Formula	Symmetry	System	Functional	Result
Cd3 Se4 Te4 Zn5	R3m	bromine dopant on a selenium site (site 2 of 4), 25% Br	r2SCAN meta-GGA	lattice constant a 4.359 Å; lattice constant c 84.52 Å; mean distance from the doped site to its 4 nearest neighbours 2.704 Å; change in volume per atom 3.770 %
In7 Sn2	P3̄1m	lead dopant on a tin site, 1 in 6	r2SCAN meta-GGA	lattice constant a 5.751 Å; lattice constant c 8.418 Å; mean distance from the doped site to its 12 nearest neighbours 3.387 Å; change in volume per atom 0.624 %
Hf1 Pd3	Pm3̄m	zirconium dopant on a hafnium site, 1 in 8	r2SCAN meta-GGA	lattice constant a 3.984 Å; mean distance from the doped site to its 12 nearest neighbours 2.822 Å; change in volume per atom 0.166 %
Co1 O2 Pt1	R3̄m	silver dopant on a platinum site, 1 in 7	r2SCAN meta-GGA	lattice constant a 2.826 Å; lattice constant c 17.91 Å; mean distance from the doped site to its 2 nearest neighbours 2.100 Å; change in volume per atom 1.003 %